{"compound": "In4Se3S", "space_group": "Cm", "method": "HSE06+D3(BJ)", "remark": "without LO-TO splitting", "highest phonon wavenumber at q = 0 (without LO–TO splitting) [cm⁻¹]": 293}